First-principles data

According to GGA-PBE, the (101) surface of ThCr2Si2-type Co2LaP2 (I4/mmm, No. 139) (7.1-Å-thick slab) has a D(E) averaged from about 0.2 eV below to about 0.2 eV above E_F of 0.592 states/eV per atom and a largest single-site spin moment (m_max) of 0.000 μ_B.
At the rev-vdW-DF2 level, a substitutional Sb impurity at the Ta site in VTaS4 (P-6m2, No. 187) (sublattice concentration 1/4) (remark: doubtful: it includes the strain energy of another functional's geometry) shows a substitution energy E_sub of 4.76 eV.
At the PW91 level, ZrPtGe2 (Pmn21) (remark: doubtful: it includes the strain energy of another functional's geometry) shows a formation enthalpy of -0.55 eV per atom.
At the LDA level, the (110) surface of chalcopyrite SnMgAs2 (I-42d, No. 122) (4.3-Å-thick slab) shows a CBM depth below vacuum of 4.36 eV.
According to GGA-PBEsol, a nanosheet of ReNa2I3Br3 (remark: doubtful: the cell and its end members may not have kept one structure) has an enthalpy of mixing from the two-dimensional end members Na2ReI6 and Na2ReBr6 of the same structure type of 2.554 meV/atom.
According to GGA-PBEsol, wurtzite GaAs (P63mc) has a formation enthalpy of -0.31 eV per atom. In the lab, GaAs (F-43m) shows a formation enthalpy of -17 kcal/mol, or -0.369 eV/atom (298 K).
At the HSE06@PBE level, the (110) surface of tin(IV) sulfide (I-42d, No. 122) (13.6-Å-thick slab) shows a calculated E_g of 2.62 eV. Experimentally, SnS2 (P-3m1) has a band gap of 2.22 eV (single crystal, n-type, grown by chlorine vapor transport).
At the GGA-PBEsol level, the (100) surface of TiGeSb (P4/nmm) (5.5 Å film) shows an avg. NN distance r_NN of 2.712 Å, a slab thickness between the outermost nuclei of 3.767 Å and a min. internuclear distance of 2.626 Å.
At the PET-OMat-S (machine-learned potential) level, a neutral Mo vacancy in ZrMo2 (I41/amd) (under -0.8% of biaxial strain in the (001) plane, 24-atom cell, Mo-rich) shows a ΔE_f of 2.82 eV.
According to HSE06, wurtzite tin carbide (P63mc, No. 186) has a calculated E_g of 1.63 eV.
According to HSE06@PBE, KH2OBrCl2 (Pc, No. 7) has a calculated E_g of 3.79 eV.
According to PBE+D3(BJ), Cd4TeSSe2 (Cm, No. 8) has a conduction-band effective mass of 0.06 m₀.
At the HSE06@PBE level, Cd3SeTe2 (P3m1, No. 156) shows a calculated E_g (direct) of 0.887 eV.
At the PBEsol+D3 level, the (010) surface of PbCaF4 (P21/m, No. 11) (7.5-Å-thick slab) shows a valence band maximum below the vacuum level of 6.53 eV.
According to r²SCAN, B11 ZrAg (P4/nmm) has a lattice parameter along the a axis of 3.482 Å and a lattice parameter c of 6.600 Å. Measurements on ZrAg (P4/nmm) find a = 3.47 Å (TiCu type (B11)).
At the GGA-PBE level, Pd6SiGe2 (P-6) shows a D(E) averaged from about 0.4 eV below to about 0.4 eV above E_F of 0.218 states/eV per atom.